First-principles data

formula	symmetry	case	method	result	experiment
PtCoB2	I-4m2	+0.5% biaxial strain in the (001) plane	CHGNet 0.3.0 (machine-learned potential)	average volume per atom 9.5 A^3/atom	-
Na₂O	Fm3̄m	-	DFT-PBEsol	lattice constant a 5.529 Å; ρ_calc 2.436 g/cm3; mean nearest-neighbor separation 2.394 Å; shortest center-to-vertex distance in the Na coordination polyhedron 2.394 Å; distance from Na to its farthest first-shell neighbor 2.394 Å	a = 5.56 Å (cF12), density = 2.39 g/cm³ (fluorite, X-ray)